First-principles data

| Crystal | System | Method | Remark | Result |
|---|---|---|---|---|
| bare 4H-SiC(11-20) | O atom (in C2H5O; bonded to C, and to Si of the surface) of reacted EtOH (split into C2H5O (on Si) and H (on C)), coverage 0.93 per nm² | r2SCAN+rVV10 | other products may be lower | O-C bond distance 1.42 Å; d(O–Si_surf) 1.65 Å; height relative to the topmost heavy atom of the surface before adsorption 1.4 Å |
| hydroxylated wurtzite ZnO(0001), with 5.6 bridging OH per nm² | O atom (in C9H21O3Ti; bonded to C and Ti, and to Zn of the surface) of the adsorbed product of the step O-H* + Ti(OiPr)4 → O-Ti(OiPr)3* + iPrOH, coverage 0.92 per nm² | r2SCAN+rVV10 | the slab has an unscreened polarization field; the product may have lower forms | O-C bond distance 1.43 Å; O-Ti bond distance 2.04 Å; d(O–Zn_surf) 1.98 Å; height relative to the topmost heavy atom of the surface before adsorption 0.7 Å |